Simulation summary

[r²SCAN+rVV10] wurtzite GaN with 50% Sc on the cation sublattice, (0001) growth plane, 0% biaxial strain, disorder represented by a single quasi-random Ga24Sc24N48 supercell (remark: not checked against measurements): cell length a = 3.383 Å, c lattice parameter = 5.098 Å
[r²SCAN+rVV10] O dangling bond with two Hf back bonds close to the interface of amorphous HfO2 on monolayer MoS2, 1.2 Å into the amorphous HfO2 from interface 1, Fermi level at the VBM of monolayer MoS2, against H2 molecules (remark: one site in one model; not checked against measurements): defect formation energy at charge 0, measured from the H-passivated configuration of the site = 2.66 eV, defect formation energy at charge -1, measured from the H-passivated configuration of the site = 2.80 eV
[optB88-vdW//rev-vdW-DF2] Mo(cyclo-CCHCHCHCHCH)(C6H6) adsorbed on the Mo(111) surface (remark: the same calculation in rev-vdW-DF2 missed its lab check): E_form (ref. Mo(s), CH4(g), H2(g)) = 9.55 eV
[harmonic transition-state theory on rev-vdW-DF2] splitting of CHNH* into CH* + NH* on the mixed cobalt/silicon-terminated CoSi2(110) surface (remark: this method missed its lab check on barriers): log₁₀ of the forward rate constant k_f (s⁻¹) at 200 °C = 3.3, log₁₀ of the forward rate constant k_f (s⁻¹) at 300 °C = 5.0, log₁₀ of the forward rate constant k_f (s⁻¹) at 400 °C = 6.2, log10 of the backward rate constant in site⁻¹ s⁻¹ at 300 °C and unit coverages = -0.4